Computed values

Calculations on a neutral missing sulfur atom (next to 3 In and 1 Sn) in rhombohedral AuIn<sub>3</sub>S<sub>8</sub>Sn<sub>2</sub> (#160) (28 atoms/cell) with r²SCAN yield an average outward movement of the atoms coordinating the defect site of -0.014 Å and a maximum host-atom displacement of 0.990 Å.
Calculations on an arsenic substitutional on silicon (site 5 of 5) in triclinic ordered Ge<sub>2.5</sub>Si<sub>2.5</sub>C (#1) (substitution level 1/10) with LDA yield a density of states within about 0.4 eV of the Fermi energy of 0.183 states/eV per atom.
With PBEsol, we obtain for CaZrGeO5 (P-1) a theoretical maximum bandgap in the neighbourhood of the Fermi energy of 3.782 eV and a theoretical occupied-unoccupied gap of 3.782 eV.
With HSE06, we obtain for the (010) face of orthorhombic Pt<sub>6</sub>Zn<sub>5</sub>Zr (#65) (slab thickness = 18.0 Å) a density of states within about 0.2 eV of the Fermi energy of 0.308 states/eV per atom.
Calculations on a gold substitutional on aluminum (site 4 of 4) in kyanite (Al<sub>2</sub>O<sub>5</sub>Si) (#2) (substitution level 1/8) with LDA+U (remark: doubtful: the moment doesn't fit the electron count, so bands are partly filled on this k-mesh) yield a net magnetic moment of the simulation cell (spin only) of 1.5 μ_B and a max. atomic spin moment m<sub>s</sub> of 0.696 μ_B.
Calculations on the (001) surface of Na4SnSe4 (P-421c) (3.6 Å film) with TM yield an EA of 3.51 eV.
With PBEsol, we obtain for the (110) face of tetragonal CuNbRu (#107) (slab thickness = 9.1 Å) a WF of 4.72 eV.
Calculations on a cadmium substitutional on aluminum in tetragonal Al<sub>2</sub>LaY (#123) (substitution level 1/16) with PBEsol yield a density of states within about 0.4 eV of the Fermi energy of 0.546 states/eV per atom.